DFT results

r2SCAN+rVV10 run on methylated amorphous SiO2 (a model of SiOCH), with 2.8 Si-CH3 and 1.4 OH per nm², reaction O-H* + MoO2Cl2 → O-MoO2Cl* + HCl at a full inhibitor layer of (dimethylamino)trimethylsilane (bound by SiMe3(NMe2) + H* → SiC3H9* + C2H7N; 0.7 per nm²), 1.45 nm² cell (remark: not checked against measurements; one patch of a glass that a learned potential made; the slab may have a lower form) finished: transition-state energy (relative to the separated reactants) = 0.64 eV, activation barrier (from the adsorbed state) = 1.12 eV, reaction energy (from the separated reactants to the adsorbed products) = 0.10 eV, reaction energy (from the separated reactants to the separated products) = 0.38 eV
r2SCAN+rVV10 run on Ru (0001), bare, reaction Hf(NMe2)4 → C8H23HfN4* + H* (by C-H scission; Hf(NMe2)4 = tetrakis(dimethylamido)hafnium) at a full inhibitor layer of trichloro(propyl)silane (bound by Si(nPr)Cl3 → SiC3H7Cl* + 2 Cl*; 1.3 per nm²), 1.57 nm² cell (remark: not checked against measurements) finished: transition-state energy (relative to the separated reactants) = -1.40 eV, activation barrier (from the adsorbed state) = 0.43 eV, shift of the transition-state energy by the inhibitor (inhibited less uninhibited surface, each at its best site) = 2.18 eV, reaction energy (from the separated reactants to the adsorbed products) = -2.25 eV
rev-vdW-DF2//r2SCAN+rVV10 run on a-Si3N4 with 4.3 NH2/nm² and 4.3 NH/nm², reaction N-H* + Mo(NMe2)4 → N-Mo(NMe2)3* + HNMe2 (Mo(NMe2)4 = tetrakis(dimethylamido)molybdenum) at a full inhibitor layer of acetylacetone (enol) (bound by Hacac + NH2* → C5H7O2* + NH3; 3.4 per nm²), 1.16 nm² cell (remark: not checked against measurements; from a constrained structure, not a true saddle; its edge-sharing tetrahedra may be unusually reactive; its electronic state is in doubt; one patch of a glass that a learned potential made; the slab has a lower form) finished: transition-state energy (relative to the separated reactants) = 6.55 eV, activation barrier (from the adsorbed state) = 7.43 eV, shift of the transition-state energy by the inhibitor (inhibited less uninhibited surface, each at its best site) = 6.52 eV